{"formula": "tetragonal Rh2InGa2", "sg": "P4/mbm", "xc": "r2SCAN", "resistivity times mean free path along worst axis [×10⁻¹⁶ Ω m²]": 25.6}